Simulation summary

Crystal & Symmetry & Functional & Remark & Drude plasma frequency for light polarized in the basal plane [eV] \\
\hline
rhombohedral LuScSe2 (lutetium scandium selenide) & R3m, #160 & GGA-PBEsol & doubtful & 2.349 \\